Computed values

crystal; symmetry; case; functional; result
ordered Sn₀.₇₅Ge₀.₂₅O₂; Immm; -; DFT-r2SCAN; volume 11.4 Å³ per atom
Gd₂CN₂O₂; P-3m1; +1.5% biaxial strain in (0001), no Poisson relaxation; PBEsol+U; largest spin moment on one atom 6.851 μB
Mn₃Fe₃Co₂Pt₂; P4mm; -; DFT-PBEsol; "density of states within about 0.2 eV of the Fermi level 1.138 states/eV per atom; spin polarisation near the Fermi level 4.02 %"
C₁₂H₁₂S₄; P2₁/c; at 4 GPa; r²SCAN+D3(BJ); "lattice constant a 5.901 Å; lattice constant b 12.96 Å; lattice constant c 12.53 Å; density 1.975 g/cm³; mean distance to the nearest neighbour 1.235 Å; shortest distance from H to its first shell of neighbours 1.086 Å"
C6H9N3S2; P21; +3% biaxial strain in the (001) plane, other dimensions held; rVV10; "energy relative to the unstrained cell 0.948 meV/atom; mean in-plane stress, positive in tension 0.454 GPa"
LaScCu₂O₄; P-3m1; -; SevenNet-l3i5 (machine-learned potential); "elastic constant C44 10.54 GPa; Poisson's ratio (Hill average) 0.394; longitudinal speed of sound in a polycrystal 5.265 km/s; transverse speed of sound in a polycrystal 2.200 km/s; elastic Debye temperature 295.0 K"
HfV₃Al₂C₂; P3m1; -; DFT-r2SCAN; formation energy -0.60 eV per atom
NbW₃S₇Se; P3m1; (0001) in-plane biaxial strain of -1.5%; r²SCAN+D3(BJ); density of states within about 0.4 eV of the Fermi level 0.208 states/eV per atom